DFT results

Formula  Symmetry  Theory  Remark  Alloy formation enthalpy from the Cmcm parent compounds CaPtO<sub>3</sub> and CaRuO<sub>3</sub> [meV per atom]
Ca2RuPtO6  C2/m  LDA  doubtful: it includes the strain energy of another functional's geometry  13.24